Computed values

Crystal & Case & Method & Remark & Result \\
\hline
amorphous 1:3:2 indium-gallium-zinc oxide & In atom (bonded to 6 O; 3.04 Å from the defect) at interstitial H (charge -1; as H on metal; nearest metals Zn at 1.6 Å, Ga at 2.2 Å, Zn at 2.7 Å, Ga at 2.9 Å and In at 3.0 Å) & r²SCAN & not checked against measurements; a learned potential made the glass; usually not the lowest form at this charge; without the cell's charged background, about 0.2 eV higher per unit of positive charge; with the core hole its sign may differ & initial-state In 1s core-level binding energy shift relative to the In average in the defect-free film -0.02 eV; initial-state In 1s core-level binding energy shift relative to the same atom in the defect-free structure -0.07 eV \\
bare Cu2O(111) & ordered monolayer of the thiol C10H5F17S (R-SH → RS* + H*, R = 1H,1H,2H,2H-perfluorodecyl, H* on a surface anion) & BEEF-vdW on rev-vdW-DF2 geometries & not checked against measurements; a non-stoichiometric surface may be more stable; a small difference, which magnifies errors; at one density or more, includes a rearrangement of the surface & reaction energy per additional molecule as coverage goes from 1.61 to 2.15 nm⁻² (negative if favourable) -2.2 eV; reaction energy per additional molecule as coverage goes from 2.15 to 3.23 nm⁻² (negative if favourable) -2.4 eV \\